Calculations on Fe0.68B0.25Sc0.07 metallic glass with r²SCAN (remark: a learned potential made the glass; this method failed its lab check) yield a vibrational contribution to the thermal conductivity at room temperature of 0.87 W/(m K). With r²SCAN, we obtain for Fe0.77P0.16C0.07 metallic glass (remark: a learned potential made the glass; this method failed its lab check) a vibrational contribution to the thermal conductivity at room temperature of 0.86 W/(m K). With r²SCAN, we obtain for amorphous Fe77B12Zr11 (remark: a learned potential made the glass; this method failed its lab check) a vibrational contribution to the thermal conductivity at room temperature of 0.83 W/(m K). With r²SCAN, we obtain for amorphous Co39Fe34B22P5 (remark: a learned potential made the glass; this method failed its lab check) a vibrational contribution to the thermal conductivity at room temperature of 0.87 W/(m K). With r²SCAN, we obtain for amorphous Co65B35 (remark: a learned potential made the glass; this method failed its lab check) a vibrational contribution to the thermal conductivity at room temperature of 0.90 W/(m K). With r²SCAN, we obtain for amorphous Co73Hf20Zr7 (remark: a learned potential made the glass; this method failed its lab check) a vibrational contribution to the thermal conductivity at room temperature of 0.57 W/(m K). Calculations on Co-Nb metallic glass (20 at.% Nb, balance Co) with r²SCAN (remark: a learned potential made the glass; this method failed its lab check) yield a vibrational contribution to the thermal conductivity at room temperature of 0.87 W/(m K). Calculations on Fe0.8B0.08Si0.07P0.05 metallic glass with r²SCAN (remark: a learned potential made the glass; this method failed its lab check) yield a vibrational contribution to the thermal conductivity at room temperature of 0.90 W/(m K). With r²SCAN, we obtain for Mn0.35Co0.31B0.2P0.14 metallic glass (remark: a learned potential made the glass; this method failed its lab check) a vibrational contribution to the thermal conductivity at room temperature of 0.75 W/(m K). Calculations on Fe0.847B0.078P0.038Si0.028Cu0.007C0.002 metallic glass with r²SCAN (remark: a learned potential made the glass; this method failed its lab check) yield a vibrational contribution to the thermal conductivity at room temperature of 0.94 W/(m K). Calculations on Fe0.58Nb0.16Si0.16B0.1 metallic glass with r²SCAN (remark: a learned potential made the glass; this method failed its lab check) yield a vibrational contribution to the thermal conductivity at room temperature of 0.73 W/(m K). With r²SCAN, we obtain for Co0.82Nb0.18 metallic glass (remark: a learned potential made the glass; this method failed its lab check) a vibrational contribution to the thermal conductivity at room temperature of 0.89 W/(m K). Calculations on Co0.81Zr0.19 metallic glass with r²SCAN (remark: a learned potential made the glass; this method failed its lab check) yield a vibrational contribution to the thermal conductivity at room temperature of 0.81 W/(m K). Calculations on Co0.68Si0.2B0.12 metallic glass with r²SCAN (remark: a learned potential made the glass; some cells are partly ordered; this method failed its lab check) yield a vibrational contribution to the thermal conductivity at room temperature of 0.89 W/(m K). With r²SCAN, we obtain for Ni0.48Co0.29B0.12Fe0.11 metallic glass (remark: a learned potential made the glass; this method failed its lab check) a vibrational contribution to the thermal conductivity at room temperature of 0.99 W/(m K). With r²SCAN, we obtain for Co0.59Zr0.2Fe0.15B0.06 metallic glass (remark: a learned potential made the glass; this method failed its lab check) a vibrational contribution to the thermal conductivity at room temperature of 0.77 W/(m K). Calculations on Co0.66Si0.2B0.14 metallic glass with r²SCAN (remark: a learned potential made the glass; this method failed its lab check) yield a vibrational contribution to the thermal conductivity at room temperature of 0.88 W/(m K). Calculations on amorphous Fe65Hf19B16 with r²SCAN (remark: a learned potential made the glass; this method failed its lab check) yield a vibrational contribution to the thermal conductivity at room temperature of 0.52 W/(m K). Calculations on amorphous Fe75B20Ni5 with r²SCAN (remark: a learned potential made the glass; this method failed its lab check) yield a vibrational contribution to the thermal conductivity at room temperature of 0.96 W/(m K). Calculations on Fe0.49Co0.27B0.24 metallic glass with r²SCAN (remark: a learned potential made the glass; this method failed its lab check) yield a vibrational contribution to the thermal conductivity at room temperature of 0.91 W/(m K). With r²SCAN, we obtain for Fe0.82B0.06Co0.06Zr0.06 metallic glass (remark: a learned potential made the glass; this method failed its lab check) a vibrational contribution to the thermal conductivity at room temperature of 0.86 W/(m K). With r²SCAN, we obtain for Fe0.78Si0.13B0.09 metallic glass (remark: a learned potential made the glass; this method failed its lab check) a vibrational contribution to the thermal conductivity at room temperature of 0.94 W/(m K). Calculations on Fe0.79B0.08P0.07Co0.06 metallic glass with r²SCAN (remark: a learned potential made the glass; this method failed its lab check) yield a vibrational contribution to the thermal conductivity at room temperature of 0.93 W/(m K). Calculations on Fe0.45Al0.2Co0.2B0.15 metallic glass with r²SCAN (remark: a learned potential made the glass; this method failed its lab check) yield a vibrational contribution to the thermal conductivity at room temperature of 0.86 W/(m K). Calculations on Fe0.62B0.16Co0.12Si0.1 metallic glass with r²SCAN (remark: a learned potential made the glass; this method failed its lab check) yield a vibrational contribution to the thermal conductivity at room temperature of 0.90 W/(m K). Calculations on amorphous Fe57B20Hf13Co10 with r²SCAN (remark: a learned potential made the glass; this method failed its lab check) yield a vibrational contribution to the thermal conductivity at room temperature of 0.62 W/(m K). With r²SCAN, we obtain for Fe0.69Co0.18Y0.13 metallic glass (remark: a learned potential made the glass; this method failed its lab check) a vibrational contribution to the thermal conductivity at room temperature of 0.74 W/(m K). With r²SCAN, we obtain for Fe0.46B0.31Co0.13Hf0.1 metallic glass (remark: a learned potential made the glass; this method failed its lab check) a vibrational contribution to the thermal conductivity at room temperature of 0.64 W/(m K). With r²SCAN, we obtain for Fe0.57B0.2W0.13Co0.1 metallic glass (remark: a learned potential made the glass; this method failed its lab check) a vibrational contribution to the thermal conductivity at room temperature of 0.71 W/(m K). With r²SCAN, we obtain for amorphous Co41B24Ta20Fe15 (remark: a learned potential made the glass; this method failed its lab check) a vibrational contribution to the thermal conductivity at room temperature of 0.58 W/(m K).